Simulation summary

Ni₂CoAl in No. 139 by DFT (r2SCAN) -> optical absorption per unit volume of a small spherical particle in water between 400 and 700 nm 16 μm²/μm³, optical absorption per unit volume of a small spherical particle in water between 700 and 1350 nm 4.4 μm²/μm³